First-principles data

When CuTi2O2(PO4)2 (space group P21/c) is calculated with DFT-r2SCAN, the energy above hull is 0.0 meV/atom, the cohesive energy is 5.81 eV/atom and the density is 3.74 g/cm³. Measurements on CuTi2O2(PO4)2 (P21/c) find a density of 3.729 g/cm³ (α, powder, calculated from X-ray cell, X-ray diffraction).
When C11H11FN2O (space group P21) is calculated with r2SCAN+rVV10 shifted to the HSE06 gap, the refractive index at long wavelengths is 1.73, the electronic permittivity is 3.00, the refractive index at 589 nm is 1.77, the birefringence at long wavelengths is 0.267, the birefringence at 589 nm is 0.292 and the Abbe number is 29.
When MgTaFe4 (space group F-43m) is calculated with DFT-r2SCAN, the energy of formation is 0.03 eV/atom.
When ScZrRuZn (space group P4mm) is calculated with DFT-r2SCAN, the electrons per atom (filled shells, Zn 3d) is 9.9 and the band centre from the Fermi level (filled shells, Zn 3d) is -7.19 eV.
We ran DFT-HSE06 on NaInNpBr6 (space group P-31c) and found that its calculated band gap is 1.43 eV.
We ran r2SCAN+U+rVV10 on RbPbMn2Br8 (space group P-3) and found that its calculated whole band gap of the insulating spin is 3.95 eV.
When Tl2Cr2TiSe6 (space group C2/m) is calculated with r2SCAN+rVV10, the mean spins with what they induce (Cr) is 3 μB.
When Ru-99 Moessbauer spectrometry of monoclinic RuP4 is calculated with DFT-r2SCAN, the isomer shift against Ru metal (Ru) is -0.33 mm/s, the quadrupole coupling (Ru) is 0.92 mm/s, the field gradient Vzz (Ru) is 11.9 ×10²¹ V/m² and the field gradient's asymmetry (Ru) is 0.68.
When Ti10Sn7 (space group P-31m) is calculated with DFT-r2SCAN, the nearest neighbours (Ti–Sn) is 2.68 Å and the nearest neighbours (Ti–Ti) is 2.79 Å.
We ran r2SCAN+rVV10 on Cs2Sc2PaSe6 (space group C2/m) and found that its elastic constant (C44) is 15.5 GPa, its elastic constant (C55) is 14.7 GPa, its elastic constant (C66) is 24.6 GPa, its elastic constant (C15) is -5.8 GPa, its elastic constant (C25) is 7.6 GPa and its elastic constant (C35) is 0.6 GPa.
We ran DFT-r2SCAN on SrHfZr2N4 (space group R3m) and found that its wavelength (dip in reflectance) is 480 nm and its reflectance (dip in reflectance) is 12 %.
We ran DFT-r2SCAN on Mo2Rh3Pt3 (space group P-6m2) and found that its energy of formation is -0.24 eV/atom.
We ran DFT-r2SCAN on Sr2CaSn6 (space group C2/m) and found that its volume is 31.1 Å³/atom.
When MnCu5 (space group Cmmm) is calculated with DFT-r2SCAN, the plasma frequency is 7.16 eV, the rms Fermi velocity is 8.35 ×10⁵ m/s, the resistivity times mean free path is 8.72 ×10⁻¹⁶ Ω m², the lowest plasma frequency is 6.94 eV, the highest plasma frequency is 7.37 eV and the resistivity times mean free path along best axis is 8.25 ×10⁻¹⁶ Ω m².
We ran DFT-r2SCAN on Ti4PN3 (space group P63/mmc) and found that its interband ε2 (3 eV) is 7.4 and its interband ε2 (5 eV) is 8.4.
When CaNi4Ag (space group F-43m) is calculated with DFT-r2SCAN, the calculated band gap is 0.00 eV.